First-principles data

β-BeO by DFT-PBEsol (remark: without LO-TO splitting) -> highest optical phonon frequency at Γ 967 cm⁻¹; vs measured: BeO (bromellite, P63mc): highest zone-centre phonon = 1097 cm⁻¹ (Raman)
Mg2 Ni1 Si1 in P6₃/mmc, no. 194 by DFT-PBEsol (remark: without LO-TO splitting) -> highest optical phonon frequency at Γ 349 cm⁻¹
Ag2Cu2TiTe4 in I-42m, +1.5% biaxial strain in the (001) plane by DFT-PBEsol (remark: without LO-TO splitting) -> highest optical phonon frequency at Γ 270 cm⁻¹
Ca1 Ni1 Pd1 Si2 in I4̄m2, no. 119 by DFT-r2SCAN (remark: without LO-TO splitting) -> highest optical phonon frequency at Γ 373 cm⁻¹
Au1 In1 Sn2 in I4̄m2, no. 119 by PET-OMat-S (machine-learned potential) (remark: without LO-TO splitting) -> highest optical phonon frequency at Γ 117 cm⁻¹
Ba2Sb2O7 in Imma by DFT-HSE06 (remark: without LO-TO splitting) -> highest optical phonon frequency at Γ 753 cm⁻¹
Ge1 In1 Sb1 in P6₃mc, no. 186 by DFT-PBEsol (remark: without LO-TO splitting) -> highest optical phonon frequency at Γ 170 cm⁻¹
Ag1 Cu1 Hg1 Se2 Sn1 Te2 in C2, no. 5, +0.8% biaxial strain in the (010) plane by DFT-PBEsol (remark: without LO-TO splitting) -> highest optical phonon frequency at Γ 199 cm⁻¹
ScZr2HgN in P4/mmm by DFT (LDA) (remark: without LO-TO splitting) -> highest optical phonon frequency at Γ 574 cm⁻¹
Ag1 Ca1 O4 Sb1 in I4̄, no. 82 by DFT-r2SCAN (remark: without LO-TO splitting) -> highest optical phonon frequency at Γ 736 cm⁻¹
Mg1 O6 Sc2 Si1 in I4/m, no. 87 by MACE-MPA-0 (machine-learned potential) (remark: without LO-TO splitting) -> highest optical phonon frequency at Γ 907 cm⁻¹
Zr6Ti4CuAg in I4/mmm by PET-MAD-S 1.6 (machine-learned potential) (remark: without LO-TO splitting) -> highest optical phonon frequency at Γ 209 cm⁻¹
Au1 In2 in I4/mcm, no. 140 by PET-OMat-S (machine-learned potential) (remark: doubtful: it relaxed to a cell whose proportions differ from the given one's by over 8%; without LO-TO splitting) -> highest optical phonon frequency at Γ 127 cm⁻¹
wurtz-stannite Cu₂CdSiS₄, -1.5% uniaxial strain along [010] by DFT-r2SCAN (remark: without LO-TO splitting) -> highest optical phonon frequency at Γ 521 cm⁻¹
Ga1 I4 Y1 in C2/m, no. 12 by r2SCAN+rVV10 (remark: without LO-TO splitting) -> highest optical phonon frequency at Γ 178 cm⁻¹
InCuHgSiS4 in I-4, on the lattice of AgCuHgSiS4 by PET-MAD-S 1.6 (machine-learned potential) (remark: without LO-TO splitting) -> highest optical phonon frequency at Γ 535 cm⁻¹